Formula	Functional	Remark	Result
CH2CHCHCH2O(ads) → CH2CHCHCH2(ads) + O(ads) on the Ru(0001) surface	harmonic transition-state theory on r2SCAN+rVV10//rev-vdW-DF2	the same calculation in rev-vdW-DF2 missed its lab check on barriers	log10 of the forward rate constant in s⁻¹ (200 °C) 6.1; log10 of the forward rate constant in s⁻¹ (300 °C) 7.4; log10 of the forward rate constant in s⁻¹ (400 °C) 8.4; log10 of the backward rate constant in s⁻¹ (300 °C, per site at unit coverages) -3.8
SiH2F2(ads) → SiH2F(ads) + F(ads) on the Mo(111) surface	harmonic transition-state theory on optB88-vdW//rev-vdW-DF2	the same calculation in rev-vdW-DF2 missed its lab check on barriers; it probably has a faster way to split	log10 of the forward rate constant in s⁻¹ (200 °C) 11.3; log10 of the forward rate constant in s⁻¹ (300 °C) 11.6; log10 of the forward rate constant in s⁻¹ (400 °C) 11.8; log10 of the backward rate constant in s⁻¹ (300 °C, per site at unit coverages) 2.7; log10 of the reaction probability per collision from the gas (300 °C) 0.0